Formula  Symmetry  Case  Theory  Remark  Substitution energy E_sub [eV]
Y3Sc3RuBi2  P31m  Pb at the Bi position (Pb_Bi), 1 out of 6  r2SCAN  -  0.44
Mn3Rh2Se8  C2/m  Mo substituting for Mn (site 1 of 2), 1 in 6  TM  not the ground state; doubtful: it includes the strain energy of another functional's geometry  1.59